Simulation summary

crystal  case  method  remark  result
reaction ScCp2Cl* → ScCp2* + Cl* on Al/Sc-terminated Al3Sc(111) precovered with 6.9 Cl per nm²  A = 2.03 nm²  harmonic transition-state theory on optB88-vdW//rev-vdW-DF2  the same calculation in rev-vdW-DF2 missed its lab check on clean surfaces' barriers; the barrier may be too high, as the path starts above the reactants' lowest state; any barrier to entering the layer is left out; may be too fast, as any rise to the separated fragments isn't counted  log10 of the reaction probability per collision from the gas (300 °C, if the layer doesn't block it) -2.9
adsorbed N2H4 → adsorbed NH2NH + adsorbed H on Ru(10-15) bearing 1.2 adsorbed chd per nm²  1.69 nm² cell, chd: 1,3-cyclohexadiene  harmonic transition-state theory on rev-vdW-DF2  this method missed its lab check on clean surfaces' barriers; any barrier to entering the layer is left out  log10 of the reaction probability per collision from the gas (300 °C, if the layer doesn't block it) 0.0
reaction SiH2I2* → SiH2I* + I* on Si-terminated C54-TiSi2(111) precovered with 3.9 (Cp) per nm²  A = 1.82 nm²  harmonic transition-state theory on r2SCAN+rVV10//rev-vdW-DF2  the same calculation in rev-vdW-DF2 missed its lab check on clean surfaces' barriers; the layer has a lower arrangement that the search missed; the barrier may be far too high, as the top wasn't joined to the reactant; any barrier to entering the layer is left out; no saddle, as the path falls straight to the products  log10 of the reaction probability per collision from the gas (300 °C, if the layer doesn't block it) -8.1
transfer of one iodine atom from SiH2I2* to the surface, leaving SiH2I*, on Co/Si-terminated CoSi(100) at an initial coverage of 20.5 Co* per nm²  A = 1.17 nm²  harmonic transition-state theory on optB88-vdW//rev-vdW-DF2  the same calculation in rev-vdW-DF2 missed its lab check on clean surfaces' barriers; further bonds break past the saddle  log10 of the reaction probability per collision from the gas (300 °C) 0.0
SiH2Cl2* scission to SiH2Cl* + Cl* on Si-terminated CoSi2 (111) precovered by 9.0 Cl nm⁻²  A = 1.12 nm²  harmonic transition-state theory on rev-vdW-DF2  this method missed its lab check on clean surfaces' barriers; the barrier may be too high, as the path starts above the reactants' lowest state; may include a further rebuilding of the surface  log10 of the reaction probability per collision from the gas (300 °C, if the layer doesn't block it) -32.3
splitting of Al(C2H5)3* into Al(C2H5)2* and C2H5* on the aluminum-terminated (100) face of RuAl already carrying 11.2 adsorbed fluorine atoms per square nanometer  A = 1.07 nm²  harmonic transition-state theory on rev-vdW-DF2  this method missed its lab check on clean surfaces' barriers; the layer rearranges into a higher form than its reference, and a lower one may exist; any barrier to entering the layer is left out; may be too fast, as any rise to the separated fragments isn't counted  log10 of the reaction probability per collision from the gas (300 °C, if the layer doesn't block it) 0.0
reaction Ir(CH2CHCHCH2)(Cp)* → Ir(CH2CHCCH2)(Cp)* + H* on Ir(111) precovered with 7.4 O per nm²  A = 1.61 nm²  harmonic transition-state theory on RPBE//rev-vdW-DF2  any barrier to entering the layer is left out; may be too fast, as any rise to the separated fragments isn't counted  log10 of the reaction probability per collision from the gas (300 °C, if the layer doesn't block it) -13.5
CH3CH2OH* dissociation into CH3CHOH* + H* on the Mo(110) surface at an acac coverage of 2.3 nm⁻²  1.75 nm² cell, acac: acetylacetonate  harmonic transition-state theory on rev-vdW-DF2  this method missed its lab check on clean surfaces' barriers; the layer has a lower arrangement that the search missed; any barrier to entering the layer is left out  log10 of the reaction probability per collision from the gas (300 °C, if the layer doesn't block it) -5.0
elementary step WOF4* → WOF3* + F* on the Si termination of tetragonal WSi2(112) at 6.4 nm⁻² Cl precoverage  A = 1.24 nm²  harmonic transition-state theory on RPBE//rev-vdW-DF2  the layer has a lower arrangement that the search missed; the surface itself rearranges; may include a further rebuilding of the surface; may be too fast, as any rise to the separated fragments isn't counted  log10 of the reaction probability per collision from the gas (300 °C, if the layer doesn't block it) -15.7
reaction Rh(EtCp)(cod)* → Rh(cyclo[C(CHCH3)CHCHCHCH])(cod)* + H* on Rh(100)  cod: 1,5-cyclooctadiene  harmonic transition-state theory on r2SCAN+rVV10//rev-vdW-DF2  the same calculation in rev-vdW-DF2 missed its lab check on barriers  log10 of the reaction probability per collision from the gas (300 °C) 0.0
the reaction Ni(tmeda)Cl2* → NiCl2* + tmeda* on Ni/Si-terminated NiSi(111) precovered with 7.8 Ni per nm²  1.54 nm² cell, tmeda: tetramethylethylenediamine  harmonic transition-state theory on optB88-vdW//rev-vdW-DF2  the same calculation in rev-vdW-DF2 missed its lab check on clean surfaces' barriers; the path may rise further; only an estimate, as no saddle converged; may be too fast, as any rise to the separated fragments isn't counted  log10 of the reaction probability per collision from the gas (300 °C) 0.0
TaCl5* scission to TaCl4* + Cl* on Al-terminated Al3Ta (110) precovered by 7.2 Cl nm⁻²  A = 1.4 nm²  harmonic transition-state theory on rev-vdW-DF2  this method missed its lab check on clean surfaces' barriers; the barrier may be far too high, as the path may not begin at the reactant's lowest pose; the surface itself rearranges; counts from the reactant's rearranged layer; may include a further rebuilding of the surface; DFT didn't follow the whole path; may be too fast, as any rise to the separated fragments isn't counted  log10 of the reaction probability per collision from the gas (300 °C, if the layer doesn't block it) -9.9
reaction SiH3CH3* → SiH2CH3* + H* on Si-terminated MnP-type RhSi(011) (axes b < a < c) precovered with 8.8 CH3 per nm²  A = 1.58 nm²  harmonic transition-state theory on r2SCAN+rVV10//rev-vdW-DF2  the same calculation in rev-vdW-DF2 missed its lab check on clean surfaces' barriers; the layer has a lower arrangement that the search missed; the barrier may be too high, as the path starts above the reactants' lowest state; counts from the reactant's rearranged layer; the top may be too high, as its layer is in a higher form than the reactant's; the search may have missed a lower arrangement of the layer  log10 of the reaction probability per collision from the gas (300 °C, if the layer doesn't block it) -13.7
surface reaction TaBr5* → TaBr4* + Br* on silicon-terminated TaSi2(10-12) precovered with 3.9 N(CH3)2/nm²  A = 1.53 nm²  harmonic transition-state theory on optB88-vdW//rev-vdW-DF2  the same calculation in rev-vdW-DF2 missed its lab check on clean surfaces' barriers; the surface itself rearranges; may be too fast, as any rise to the separated fragments isn't counted  log10 of the reaction probability per collision from the gas (300 °C, if the layer doesn't block it) -2.3
Ti(CH3)Cl3* dissociation into Ti(CH2)Cl3* and H* on Al-terminated Al3Ti(110) with 10.0 preadsorbed Cl atoms per nm²  A = 1.4 nm²  harmonic transition-state theory on RPBE//rev-vdW-DF2  the layer has a lower arrangement that the search missed; the surface itself rearranges; the layer rearranges into a higher form than its reference, and a lower one may exist; may include a further rebuilding of the surface; a lower path may have been missed; may be too fast, as any rise to the separated fragments isn't counted  log10 of the reaction probability per collision from the gas (300 °C, if the layer doesn't block it) -32.7
reaction Cu(iPr-amd)* → Cu(CH3CH(CH2)NC(CH3)NCH(CH3)CH3)* + H* on Al-terminated θ-CuAl2(001) precovered with 5.5 C2H5 per nm²  1.83 nm² cell, iPr-amd: N,N'-diisopropylacetamidinate  harmonic transition-state theory on r2SCAN+rVV10//rev-vdW-DF2  the same calculation in rev-vdW-DF2 missed its lab check on clean surfaces' barriers; the surface itself rearranges; the layer rearranges into a higher form than its reference, and a lower one may exist; may be too fast, as any rise to the separated fragments isn't counted  log10 of the reaction probability per collision from the gas (300 °C, if the layer doesn't block it) -0.5
step SiH2I2* → SiHI2* + H* on O-precovered CsCl-type RuSi(110) (Ru/Si termination, 12.3 O nm⁻²)  A = 0.97 nm²  harmonic transition-state theory on rev-vdW-DF2  this method missed its lab check on clean surfaces' barriers; the layer has a lower arrangement that the search missed; the surface itself rearranges; counts from the reactant's rearranged layer; the search may have missed a lower arrangement of the layer; may include a further rebuilding of the surface  log10 of the reaction probability per collision from the gas (300 °C, if the layer doesn't block it) -7.5
reaction PtCl2(CO)2* → PtCl(CO)2* + Cl* on Si-terminated PtSi(011) (axes b < a < c) precovered with 5.7 Cl per nm²  A = 1.58 nm²  harmonic transition-state theory on RPBE//rev-vdW-DF2  the saddle has no imaginary mode on a rigid slab; the surface itself rearranges; the saddle is mainly another motion than the bond's breaking; may be too fast, as any rise to the separated fragments isn't counted  log10 of the reaction probability per collision from the gas (300 °C, if the layer doesn't block it) -38.1
reaction SiH2I2* → SiH2I* + I* on Ni-terminated δ-Ni2Si(100) (b < a < c) with 22.9 Ni per nm² preadsorbed  A = 1.05 nm²  harmonic transition-state theory on RPBE//rev-vdW-DF2  the saddle is mainly another motion than the bond's breaking; further bonds break past the saddle  log10 of the reaction probability per collision from the gas (300 °C) -2.9
dissociation of SiCl4* into SiCl3* and Cl* on the Si-terminated (112) surface of tetragonal MoSi2 precovered with 16.9 Si/nm²  A = 1.24 nm²  harmonic transition-state theory on r2SCAN+rVV10//rev-vdW-DF2  the same calculation in rev-vdW-DF2 missed its lab check on clean surfaces' barriers; the layer has a lower arrangement that the search missed; the surface itself rearranges; counts from the reactant's rearranged layer; DFT didn't follow the whole path; may be too fast, as any rise to the separated fragments isn't counted  log10 of the reaction probability per collision from the gas (300 °C) -3.8
MoO2Cl2* dissociation into MoOCl2* and O* on Si-terminated Mo3Si(110) with 17.7 preadsorbed Mo atoms per nm²  A = 1.35 nm²  harmonic transition-state theory on rev-vdW-DF2  this method missed its lab check on clean surfaces' barriers; the barrier may be far too high, as the path may not begin at the reactant's lowest pose; may be too fast, as any rise to the separated fragments isn't counted  log10 of the reaction probability per collision from the gas (300 °C) 0.0
Nb(CH3)3Cl2* dissociation into Nb(CH2)(CH3)2Cl2* and H* on Si-terminated NbSi2(10-12) with 7.8 preadsorbed Cl atoms per nm²  A = 1.53 nm²  harmonic transition-state theory on rev-vdW-DF2  this method missed its lab check on clean surfaces' barriers; the layer has a lower arrangement that the search missed; the surface itself rearranges; the layer rearranges into a higher form than its reference, and a lower one may exist; may be too fast, as any rise to the separated fragments isn't counted  log10 of the reaction probability per collision from the gas (300 °C, if the layer doesn't block it) -19.7